Computed values

Rh3NiCa2Sb4 in P-4m2; DFT (r2SCAN); mean Bader atomic volume of calcium 14.6 Å³; mean Bader atomic volume of nickel 16.4 Å³; mean Bader atomic volume of rhodium 22.6 Å³; mean Bader atomic volume of antimony 24.4 Å³